Task: estimate the DFT (LDA) result for Al1 Co7 [Fm3̄m] (uniaxial strain ε = -1.5% along [001]).
Answer: density of states within about 0.2 eV of the Fermi level 1.479 states/eV per atom, spin polarisation near the Fermi level -56.98 % and largest spin moment on one atom 1.417 μB

Task: estimate the DFT (LDA) result for Ag1 In4 Pd2 Sr1 [Immm].
Answer: density of states within about 0.2 eV of the Fermi level 0.353 states/eV per atom

Task: estimate the DFT (PBEsol) result for Al2 As1 Sb1 [P4/mmm] (uniaxial strain ε = +1.2% along [110]).
Answer: density of states within about 0.2 eV of the Fermi level 0.516 states/eV per atom, mean Fermi velocity 6.258 10⁵ m/s, energy relative to the unstrained cell 1.151 meV/atom and uniaxial stress, positive in tension 1.543 GPa

Task: estimate the hybrid DFT (HSE06) result for ScInBiO2 [I4mm] (+2.4% biaxial strain in the (001) plane).
Answer: density of states within about 0.2 eV of the Fermi level 0.170 states/eV per atom, energy relative to the unstrained cell 12.60 meV/atom and mean in-plane stress, positive in tension 4.360 GPa

Q: What does DFT (PBEsol) give for Ge2 Sc1 Zr3 [P4̄m2]?
A: The density of states within about 0.2 eV of the Fermi level is 0.814 states/eV per atom, the shear modulus (Hill average) is 61.71 GPa, the Young's modulus (Hill average) is 157.1 GPa, the elastic constant C11 is 161.2 GPa, the elastic constant C12 is 88.33 GPa and the elastic constant C13 is 72.60 GPa.

Q: What does DFT (r2SCAN) give for L12 Pt₃In?
A: The density of states within about 0.2 eV of the Fermi level is 0.732 states/eV per atom, the mean Fermi velocity is 4.147 10⁵ m/s, the Drude plasma energy (mean over directions) is 5.014 eV and the resistivity times mean free path, ρλ (mean over directions) is 9.643 10⁻¹⁶ Ω m².

Q: What does hybrid DFT (HSE06) give for In2 O1 Y4 [I4/mmm] (remark: doubtful: the average over energy may be far from the value at the Fermi level itself, and can even change the other way)?
A: The density of states within about 0.2 eV of the Fermi level is 0.179 states/eV per atom.

Task: estimate the DFT (r2SCAN) result for NbVB2 [Pmc21].
Answer: density of states within about 0.2 eV of the Fermi level 0.247 states/eV per atom

Task: estimate the MS0 result for As1 Ga1 In1 N1 [Pm].
Answer: density of states within about 0.2 eV of the Fermi level 0.150 states/eV per atom

Q: What does BEEF-vdW give for Co3 S4 Ta1 [P4̄3m] (remark: not the ground state)?
A: The density of states within about 0.2 eV of the Fermi level is 0.634 states/eV per atom, the spin polarisation near the Fermi level is -99.33 % and the largest spin moment on one atom is 1.856 μB.

Q: What does DFT (PBEsol) give for YFe2GeSi [I4mm]?
A: The density of states within about 0.2 eV of the Fermi level is 0.970 states/eV per atom, the spin polarisation near the Fermi level is -21.00 %, the shear modulus (Hill average) is 72.24 GPa, the Young's modulus (Hill average) is 186.2 GPa, the elastic constant C11 is 237.3 GPa and the elastic constant C12 is 82.97 GPa.

Task: estimate the DFT (LDA) result for Hf1 Sb2 Ti5 [P4̄m2] (remark: doubtful: the average over energy may be far from the value at the Fermi level itself, and can even change the other way).
Answer: density of states within about 0.2 eV of the Fermi level 1.571 states/eV per atom